Simulation summary

* Li2PdH4 (space group I4/mmm): r²SCAN reciprocal of the direction-averaged inverse hole effective mass 1.409 m₀
* NiSnF$_6$ (space group R$\bar{3}$): HSEsol (remark: without LO-TO splitting) highest phonon wavenumber at q = 0 (without LO–TO splitting) 646 cm^-1